Calculated properties

According to DFT-PBEsol, InSbS$_{4}$ (space group No. 65) (at p = 2 GPa) has a longest distance from S to its first shell of neighbours of 2.654 Å and a change in volume of -3.010 %.
According to DFT-PBE, TaVS$_{5}$ (space group No. 6) (at p = 1 GPa) has a longest distance from S to its first shell of neighbours of 2.852 Å and a change in volume of -2.660 %.
At the rev-vdW-DF2 level, nickel gallium sulfide (space group No. 12) ([010] axis strained uniaxially by +0.5%) shows a longest distance from S to its first shell of neighbours of 2.395 Å and a mean transverse strain of -0.123 %.
According to DFT (r2SCAN), lautite (CuAsS) (+0.5% (010) biaxial strain) has a longest distance from S to its first shell of neighbours of 2.293 Å and a strain normal to the (010) plane of -0.373 %.
At the DFT-PBE level, Pb$_{2}$ScTaS$_{6}$ (space group No. 12) ([100] axis strained uniaxially by +1%) shows a longest distance from S to its first shell of neighbours of 2.588 Å and a mean transverse strain of -0.352 %.
At the rev-vdW-DF2 level, manganese phosphorus trisulfide (space group No. 12) (-0.5% (001) biaxial strain) shows a longest distance from S to its first shell of neighbours of 2.043 Å and a strain normal to the (001) plane of 0.207 %.
According to PBE+D3(BJ), HfPtS$_{4}$ (space group No. 10) (-1% (100) biaxial strain) has a longest distance from S to its first shell of neighbours of 2.534 Å and a strain normal to the (100) plane of 0.871 %.
At the rVV10 level, ordered SnS$_{0.5}$Te$_{0.25}$Se$_{0.25}$ (space group No. 6) (+2.4% (001) biaxial strain) shows a longest distance from S to its first shell of neighbours of 2.742 Å and a strain normal to the (001) plane of -1.722 %.
According to PBE+D3(BJ), BiS2 (space group C2/m) (+2% biaxial strain in the (001) plane) has a longest distance from S to its first shell of neighbours of 2.852 Å and a strain normal to the (001) plane of -1.325 %.
According to DFT (r2SCAN), CoSO4 (space group Cmcm) (+2.4% biaxial strain in the (100) plane) has a longest distance from S to its first shell of neighbours of 1.498 Å and a strain normal to the (100) plane of -1.384 %.
At the PBE+D3(BJ) level, Hf3ZrS8 (space group C2/m) (+1.5% biaxial strain in the (100) plane) shows a longest distance from S to its first shell of neighbours of 2.568 Å and a strain normal to the (100) plane of -0.612 %.
At the DFT-PBE level, CuZnS$_{2}$ (space group No. 26) shows a longest distance from S to its first shell of neighbours of 2.350 Å.
According to DFT-PBEsol, Cs$_{2}$AgTaS$_{4}$ (space group No. 70) ([100] axis strained uniaxially by +3%) has a longest distance from S to its first shell of neighbours of 2.541 Å and a mean transverse strain of -0.730 %.
At the DFT-PBE level, CuGaSSe (space group No. 25) (+1% (001) biaxial strain) shows a longest distance from S to its first shell of neighbours of 2.385 Å and a strain normal to the (001) plane of -1.152 %.
At the DFT (r2SCAN) level, Pb10S9Se (space group C2/m) (+1.5% uniaxial strain along [001]) shows a longest distance from S to its first shell of neighbours of 3.021 Å and a mean transverse strain of -0.459 %.
According to rev-vdW-DF2, PdSeS (space group No. 29) (+3% (010) biaxial strain) has a longest distance from S to its first shell of neighbours of 2.427 Å and a strain normal to the (010) plane of -9.018 %.
According to PBE+D3(BJ), NbW$_{3}$S$_{7}$Se (space group No. 6) ([010] axis strained uniaxially by -1.5%) has a longest distance from S to its first shell of neighbours of 2.458 Å and a mean transverse strain of 0.244 %.
At the r2SCAN+D3(BJ) level, ordered As$_{2}$Se$_{0.5}$S$_{0.5}$ (space group No. 7) (at p = 2 GPa) shows a longest distance from S to its first shell of neighbours of 2.230 Å and a change in volume of -5.044 %.
According to r2SCAN+D3(BJ), ordered W$_{0.5}$Mo$_{0.5}$S$_{0.75}$Se$_{1.25}$ (space group No. 8) (-1% (100) biaxial strain) has a longest distance from S to its first shell of neighbours of 2.414 Å and a strain normal to the (100) plane of 0.423 %.
At the PBE+D3(BJ) level, ordered WSe$_{1.75}$S$_{0.25}$ (space group No. 8) (-1% (001) biaxial strain) shows a longest distance from S to its first shell of neighbours of 2.412 Å and a strain normal to the (001) plane of 0.315 %.
At the DFT (r2SCAN) level, MoSnS$_{4}$ (space group No. 65) (at p = 3 GPa) shows a longest distance from S to its first shell of neighbours of 2.875 Å and a change in volume of -2.998 %.
At the r2SCAN+D3(BJ) level, ZnC$_{2}$S$_{4}$ (space group No. 14) ([001] axis strained uniaxially by -1.5%) shows a longest distance from S to its first shell of neighbours of 1.686 Å and a mean transverse strain of 0.360 %.
At the PBE+D3(BJ) level, demicheleite-(Cl) (BiSCl) (space group Pnma) (+3% uniaxial strain along [010]) shows a longest distance from S to its first shell of neighbours of 2.734 Å and a mean transverse strain of -1.154 %.
At the PBE+D3(BJ) level, TiSnS$_{2}$Se$_{2}$ (space group No. 12) ([010] axis strained uniaxially by +2%) shows a longest distance from S to its first shell of neighbours of 2.620 Å and a mean transverse strain of -0.707 %.